First-principles data

HSE06 ΔSCF on r2SCAN+rVV10 geometries predicts that an O atom (in C4H10AlO4; bonded to C and Al; accepting an H bond from O) of the adsorbed product of the step O-AlMe(OiPr)* + O3 → O-Al(OiPr)(CH2-OOOH)* (earlier: AlMe2(OiPr) monomer binds at O-H and loses Me as CH4) on α-cristobalite SiO2(101) with 4.9 single silanols per nm² (coverage 0.61 per nm²) (remark: its lab check passed, but had no case like this; the product may have lower forms) has a core-level O 1s binding energy (from the vacuum level of the adsorbate-free surface, calibrated to one measured line) of 536.88 eV and a core-level O 1s binding-energy shift (relative to the substrate's own line) of -1.07 eV.